r2SCAN+rVV10 run on sulfuric anhydride in No. 114, under 1 GPa finished: computed smallest valence-to-conduction band gap at the same k-point = 6.219 eV
DFT (LDA) run on Ag1 Li1 Sc2 Se4 in No. 82 finished: computed smallest valence-to-conduction band gap at the same k-point = 2.207 eV
GW (G0W0 from r2SCAN) run on Hg3 S4 Sn1 in No. 215, (001)-plane biaxial strain: +1% finished: computed smallest valence-to-conduction band gap at the same k-point = 1.596 eV
HSE06+D3(BJ) run on cyclododecasulfur (elemental sulfur), under 4.5 GPa finished: computed smallest valence-to-conduction band gap at the same k-point = 2.874 eV
DFT-HSE06 run on Fe1 Sb1 Se1 in No. 14, +2.4% biaxial strain parallel to (001), zero out-of-plane strain finished: computed smallest valence-to-conduction band gap at the same k-point = 1.417 eV, strain energy per atom = 17.58 meV/atom, direction-averaged in-plane stress σip (positive for tension) = 6.327 GPa
r2SCAN+D3(BJ)-ATM run on Al2 Ga2 N7 Sc3 in No. 160 finished: computed smallest valence-to-conduction band gap at the same k-point = 1.704 eV
DFT-HSE06 run on AgF2H in R-3m, +2% biaxial strain in the (0001) plane finished: computed smallest valence-to-conduction band gap at the same k-point = 3.488 eV
DD-PBE0 run on delafossite copper(I) aluminate in No. 166 finished: computed smallest valence-to-conduction band gap at the same k-point = 4.076 eV
PBEsol0 run on Ga4 Se7 Te1 Tl4 in No. 156 (remark: doubtful) finished: computed smallest valence-to-conduction band gap at the same k-point = 0.669 eV
HSE06+D3(BJ) run on arsenic monoselenide in No. 14, under 4 GPa finished: computed smallest valence-to-conduction band gap at the same k-point = 1.652 eV
DFT-HSE06 run on As2 Ga3 In1 P2 in No. 25 finished: computed smallest valence-to-conduction band gap at the same k-point = 1.508 eV
r2SCAN+D3(BJ) run on Mg1 O6 Sn5 in No. 99, (001)-plane biaxial strain: -2% finished: computed smallest valence-to-conduction band gap at the same k-point = 1.584 eV
r2SCAN+D3(BJ) run on AlSCl in R3m, -0.8% uniaxial strain along [11-20] finished: computed smallest valence-to-conduction band gap at the same k-point = 4.482 eV
DFT-HSE06 run on B2 Ga1 Lu1 O6 in No. 148, (0001)-plane biaxial strain: +1.5% finished: computed smallest valence-to-conduction band gap at the same k-point = 6.865 eV
DFT-HSE06 run on K2NiF4-type dicalcium germanate, +1.5% biaxial strain parallel to (001), zero out-of-plane strain finished: computed smallest valence-to-conduction band gap at the same k-point = 5.334 eV, hole effective mass (harmonic mean over directions) = 1.265 mₑ, strain energy per atom = 4.707 meV/atom, direction-averaged in-plane stress σip (positive for tension) = 4.561 GPa
r2SCAN+D3(BJ) run on Hf2Zr2Se7Te in Pm, +1.5% uniaxial strain along [100], other dimensions held finished: computed smallest valence-to-conduction band gap at the same k-point = 0.177 eV